When the third transition state in the aqueous cleavage of the Si-N bond of Si(NHSiH3)2(NH2)-NH2 (a cluster model of silicon nitride) by OH⁻ with N(CH3)4⁺ (3 further explicit waters, etchant at 1 mol/L, its parts already together, associative path; at this point: Si-N breaks) is calculated with B3LYP-D4/C-PCM, the silicon–nitrogen separation along the bond to the leaving group is 2.542 Å and the imaginary-mode frequency νi (magnitude) is 101 cm⁻¹.
We ran r²SCAN on a single Ga impurity atom in low-density glassy SiO₂ (Fermi level at mid-gap) (remark: not checked against measurements; the glass is a bond-switching model) and found that its stable charge state q is 1 e.
We ran r²SCAN + one-dimensional multiphonon theory with HSE06 coupling on the Mo_Sn defect in tetragonal rutile tin dioxide (net spin 0 μB at charge +2 and 1 μB at charge +1) (remark: other routes probably dominate; such values missed their lab check badly, and real capture can be far faster) and found that its σn(T = 300 K) for direct multiphonon capture of an electron at a defect of charge +2 is 4.8e-15 cm².
We ran PBE0-D3(BJ)/SMD//B3LYP-D4 with no outer waters on the aqueous conversion of [Co(C2H4NO2)(OH)(H2O)3]⁺ (octahedral, singlet, ligand bound by 1 amine N and 1 carboxyl O) to [Co(C2H4NO2)(OH)(H2O)3]⁺ (octahedral, quintet, ligand bound by 1 amine N and 1 carboxyl O) (ligand, in any protonation state: glycinate) (remark: not checked against measurements) and found that its standard Gibbs energy change (ΔG°, 25 °C) is 0.9 kJ/mol.